{"formula": "ZrICl", "sg": "Cm, No. 8", "xc": "rVV10", "volume per atom [Å^3/atom]": 29}
{"formula": "BaCa3O4", "sg": "Pm-3m", "xc": "PBEsol", "volume per atom [Å^3/atom]": 16}
{"formula": "Rh₅Si₂Ge", "sg": "Pbam, No. 55", "xc": "HSE06", "volume per atom [Å^3/atom]": 13}
{"formula": "Hg2Sn4TeSSe4", "sg": "Cmmm", "xc": "PBEsol", "volume per atom [Å^3/atom]": 25}